Computed values

When AuIrO4 [P42/m] is calculated with r2SCAN meta-GGA (remark: the magnetic order is undecided), the net magnetic moment μ is 0.15 μB per atom.
We ran r2SCAN meta-GGA on Sc3S4 [C2/m, No. 12] and found that its bulk modulus B0 is 77 GPa.
When Mo3S4 [R-3, No. 148] is calculated with r²SCAN+DMFT at 600 K with a fixed double counting, paramagnetic, the DMFT bandgap Eg in the PM phase is 0.0 eV and the DMFT quasiparticle mass enhancement m*/mb is 1.09. Experimentally, it has a band gap of 0 eV (Mo6PbS8 type, a metal, no gap).
We ran r²SCAN+rVV10 on Mo3Te5 [Cm, No. 8] and found that its ΔHf is -0.26 eV per atom.
We ran r2SCAN meta-GGA on TiNbMn4 [P6_3mc, No. 186] (NM calculation) and found that its ρ is 7.90 g cm⁻³, its energy of cohesion is 3.92 eV per atom and its DOS at the Fermi level is 1.551 per eV per atom.
We ran r²SCAN+rVV10 on the (11-1) surface of CdSnSb2 [P2_1/c, No. 14] (remark: perhaps lowered by a distortion) and found that its surface energy γ is 0.37 J m-2.
We ran r2SCAN meta-GGA on Ba4IrO6(O2) [P2_1/m, No. 11] and found that its calculated smallest valence-to-conduction band separation at the same k-point is 1.01 eV.
When Co3Rh4Pt [R-3m, No. 166] is calculated with r2SCAN meta-GGA, the net magnetic moment μ is 1.12 μB per atom.
When Al2RuO5 [P-1] is calculated with r2SCAN meta-GGA, the atomic volume is 10.2 A^3/atom.
We ran r2SCAN meta-GGA on MoFeC [Fdd2, No. 43] and found that its max. atomic moment is 2.54 μB, its saturation magnetization is 0.85 T, its abs((N_↑ − N_↓)/(N_↑ + N_↓)) at EF is 40 % and its FM stabilisation energy against the most favourable competing order is 24 meV per magnetic atom.
We ran r²SCAN+rVV10 on RuPS [P2_1/c, No. 14] (NM calculation) and found that its ρ is 6.01 g cm⁻³ and its energy of cohesion is 5.23 eV per atom. In experiments on RuPS (arsenopyrite type, P21/c), the density is 6.04 g/cm³ (298 K, X-ray density).
We ran r2SCAN meta-GGA on Ca2CuZn2N3 [C2/m] (no spin) and found that its ΔHf is -0.49 eV per atom.